[HSE] hexagonal BN, beryllium dopant on a boron site (Be_B) (remark: a further charge may be stable; not checked against measurements): most positive stable charge state = 0.00 e, minimum stable charge state = -1 e
[rev-vdW-DF2 with HSE06 band edges] anatase TiO2, lithium interstitial (Li_i), with the pure elements as reservoirs (remark: a lower state may be missing; not checked against measurements): formation energy with the Fermi level at midgap = -3.26 eV, ground-state defect charge for E_F − E_V = E_g/2 = 1 e
[r2SCAN+rVV10] P21/c monoclinic phase of ZrO2 with Dy dopants at 18.8% of cation sites and charge-neutralizing O vacancies at 4.69% of sites, stress-free, one quasi-random Zr26Dy6O61 cell: average clamped static dielectric constant = 18.8, minimum principal static dielectric constant (clamped, constant strain) = 16.6, middle eigenvalue of the static dielectric tensor at fixed strain = 19.4, highest principal static relative permittivity at constant strain = 20.5
[r²SCAN] wurtzite-structure GaN containing 8.33 at.% calcium and 8.33 at.% silicon relative to total cations, (0001) film at +2% biaxial strain, one quasi-random Ga40Ca4Si4N48 cell (remark: not checked against measurements): piezoelectrically stiffened longitudinal sound velocity along the c axis = 7.64 km/s
[HSE06 + Boltzmann transport with a constant mean free path] SnSc3B (space group Pm-3m), r2SCAN structure (remark: the same calculation in r2SCAN missed its lab check; the mean Hall coefficient's sign depends on the scattering that is assumed): single-band carrier concentration at 295 K from the absolute value of the mean R_H = 2.30 ×10²² cm⁻³, Hall mobility per nm of mean free path at 295 K = 0.350 cm² V⁻¹ s⁻¹
[rev-vdW-DF2] CH3CCC(CH3)O adsorbed on RhAl(110) exposing both Al and Rh atoms (remark: this method missed its lab check on binding energies): harmonic Gibbs free energy of adsorption at 10 Pa and 200 °C = -1.28 eV, harmonic Gibbs free energy of adsorption at 10 Pa and 300 °C = -0.97 eV, harmonic Gibbs free energy of adsorption at 10 Pa and 400 °C = -0.66 eV
[RPBE] Zr4Al3 (space group P6/mmm), Al vacancy (remark: the same calculation in r2SCAN missed its lab check on diffusion in compounds; a lower path may exist): activation energy for migration along [001] = 6.18 eV, activation enthalpy for diffusion parallel to c, ΔH_f + ΔH_m, at stoichiometry and 300 °C = 8.09 eV
[r²SCAN] amorphous InGaZnO_x (In/Ga/Zn molar ratio 5/1/3), O atom (bonded to 2 In and 2 Zn; 3.83 Å from the defect) at interstitial H (charge -1; as a hydroxyl; nearest metals Zn at 2.4 Å, Ga at 2.5 Å, In at 2.6 Å, In at 2.7 Å and In at 2.8 Å) (remark: such values missed their lab check; a learned potential made the glass; metals trap two of the electrons, and in HSE06 such forms are almost never as stable as charge +1): ¹⁷O quadrupole coupling C_Q (eQV_zz/h) = 1.79 MHz, EFG asymmetry parameter η = 0.78
[vdW-DF2] TiBr4 adsorbed on bare Rh(111), coverage 1.01 per nm², intact (remark: partly dissociated, with a bond stretched by over 18%): min. d(Ti–Rh), adsorbate Ti to surface Rh = 2.19 Å
[LAK on r2SCAN geometries] amorphous InGaZnO_x (In/Ga/Zn molar ratio 3/1/2), In atom (with a share of the trapped electrons; neighbours O at 2.15, 2.16, 2.22 and 2.31 Å; nearest metal In at 2.82 Å; 2.38 Å from the defect) at interstitial H (charge -1; as a hydroxyl; nearest metals Zn at 2.3 Å, In at 2.4 Å, In at 2.7 Å, In at 2.8 Å and In at 3.0 Å) (remark: such values missed their lab check, which had only other elements; a learned potential made the glass; metals trap two of the electrons, and in HSE06 such forms are almost never as stable as charge +1; includes a lasting rearrangement of the glass): C_Q (e²qQ/h) of ¹¹⁵In = 225 MHz, EFG asymmetry parameter η = 0.49
[ωB97M-V//r2SCAN+rVV10] amorphous Si3N4 film surface with NH2 and NH site densities of 4.3 and 4.3 nm⁻², respectively, reaction Ru(tmm)(CO)3 → Ru(tmm)(CO)2* + CO (Ru(tmm)(CO)3 = tricarbonyl(trimethylenemethane)ruthenium) at a full inhibitor layer of acetic acid (bound by AcOH + NH2* → C2H3O2* + NH3; 4.3 per nm²), 1.16 nm² cell (remark: not checked against measurements; a spectator ligand has slipped on or left its metal; from a constrained structure, not a true saddle; its edge-sharing tetrahedra may be unusually reactive; one patch of a glass that a learned potential made; the constraint may raise the top; the slab has a lower form; the true top may be higher): transition-state energy relative to the separated reactants = 1.42 eV, activation energy E_a referenced to the adsorbed state = 2.15 eV, TS energy on the inhibited surface relative to that on the uninhibited surface, each at its best site = 0.57 eV
[r²SCAN] Ti2N (space group P4_2/mnm), copper dopant on a nitrogen site (Cu_N): atomic magnetic moment of copper = 0.0 μB, defect relaxation volume = 15.8 Å³, shortest Cu-Ti interatomic distance = 2.20 Å
[r²SCAN] Si_db + F (site back-bonded to three Si) near the interface of a Si2N2O film on a Si(001) substrate, 1.0 Å into the Si from interface 2 (remark: one site in one model; shallow levels aren't counted; a lower structure may be missing): stable charge state throughout the Si band gap = 0.00 e
[binary-encounter-Bethe (BEB) theory on Hartree-Fock orbitals with an ωB97M-V threshold] gaseous SnCl(OH)2, name: chlorodihydroxotin (remark: not checked against measurements): k_ion (Maxwellian electrons, k_BT = 2 eV) = 1.8e-16 m³/s, k_ion (Maxwellian electrons, k_BT = 3 eV) = 1.6e-15 m³/s, k_ion (Maxwellian electrons, k_BT = 5 eV) = 1.1e-14 m³/s, k_ion (Maxwellian electrons, k_BT = 10 eV) = 6.3e-14 m³/s
[HSE06-D3//r2SCAN+rVV10] GaCl3 on (2×1) Si0.5Ge0.5(100) with the dimer dangling bonds saturated by hydrogen, one H per dimer atom, coverage 0.82 per nm², reacted: its Ga on 1 Ge, 1 of its Cl on 1 Si, inserted into a surface bond, and in the surface 1 Ge-Si bond opened (remark: not checked against measurements; one random arrangement of the alloy; counts from the monomer, though the vapour can be largely dimers; other products may be lower): ΔE_ads, reactive, from the gas phase (exothermic < 0) = -1.07 eV
[transition-state theory on HSE06-D3(BJ)//r2SCAN+rVV10] Cu2O(100) with 5.6 bridging OH/nm² (model of native copper oxide), reaction [C2H5O]* + MoCl5 → Cl* + [C2H5O]MoCl4 at a full inhibitor layer of ethanol (bound by EtOH + OH* → C2H5O* + H2O; 5.6 per nm²), less one molecule per cell,, 1.43 nm² cell, gas at 10 Pa (remark: not checked against measurements; from a constrained structure, not a true saddle; in the adsorbed product the ligand only bridges to the surface; its electronic state is in doubt; other bonds change too; with estimated vibrations): log10 of the net turnover frequency in s⁻¹ at 250 °C, neglecting competing reactions = 4.1, log10 of the net turnover frequency in s⁻¹ at 400 °C, neglecting competing reactions = 4.1, log10 of the net turnover frequency in s⁻¹ at 550 °C, neglecting competing reactions = 4.0